Calculated properties

[DFT-PBEsol] TiZr₂HfSe₈ in #25: volume = 21.9 Å³/atom